DFT results

## splitting of the Si–Si bond of the SiGe model cluster Si(GeH3)2(OH)-SiH3 on reaction with the F⁻ anion under aqueous conditions, 3 further explicit waters, etchant at 1 mol/L, associative path
ωB97M-V/SMD//B3LYP-D4 results
remark: this method missed its lab check
electronic energy change from the isolated reactants to the product complex: -119.5 kJ mol⁻¹